When Cd on Si's site in RhSi (Pnma) (rich limits set by the pure elements or spontaneous vacancies, ignoring other compounds) is calculated with RPBE on r2SCAN geometries (remark: not checked against measurements), the solution energy of Cd under Rh-rich conditions, relative to bulk Cd is 1.07 eV and the solution energy of Cd under Si-rich conditions, relative to bulk Cd is 2.65 eV.